Calculations on the reaction MoO2Cl2 → MoO2Cl* + Cl* at a full inhibitor layer of isopropanol (bound by iPrOH → C3H7O* + ½ H2; 5.0 per nm²) on bare TiN(100) (1.78 nm² cell) with r2SCAN+rVV10 yield a Bader charge on the reacting Mo atom in the transition state of 1.97 e and a Bader charge on the reacting Cl atom in the transition state of -0.64 e.
With r2SCAN+rVV10, we obtain for the reaction MoCl5 → MoCl4* + Cl* at a full inhibitor layer of (dimethylamino)dimethyl(3,3,3-trifluoropropyl)silane (bound by SiMe2(C2H4CF3)(NMe2) → SiC6H13NF3* + CH3*; 1.3 per nm²), less one molecule per cell, on bare W(110) surface (1.48 nm² cell) (remark: an unconfirmed saddle) a Bader charge on the reacting Mo atom in the transition state of 1.31 e and a Bader charge on the reacting Cl atom in the transition state of -0.60 e.
With r2SCAN+rVV10, we obtain for the reaction Hf(NMe2)4 → C8H23HfN4* + H* (by C-H scission, on the surface's metal atoms; Hf(NMe2)4 = tetrakis(dimethylamido)hafnium) at a full inhibitor layer of (dimethylamino)trimethylsilane (bound by SiMe3(NMe2) → SiC3H9* + C2H6N*; 1.1 per nm²) on O-precovered Mo(110) (θ = 0.5 ML, threefold hollows, 2×1 structure) (1.82 nm² cell) (remark: the inhibitors move aside, over an unknown barrier) a Bader charge on the reacting Mo atom in the transition state of 0.69 e, a Bader charge on the reacting C atom in the transition state of 0.29 e and a Bader charge on the reacting H atom in the transition state of -0.26 e.
Calculations on the reaction MoO2Cl2 → MoO2Cl* + Cl* at a full inhibitor layer of (dimethylamino)trimethylsilane (bound by SiMe3(NMe2) → SiC5H14N* + ½ H2; 2.2 per nm²) on bare Ru(10-10) surface (0.92 nm² cell) with r2SCAN+rVV10 (remark: r2SCAN+rVV10's magnetism here may be an artefact) yield a Bader charge on the reacting Mo atom in the transition state of 1.83 e and a Bader charge on the reacting Cl atom in the transition state of -0.52 e.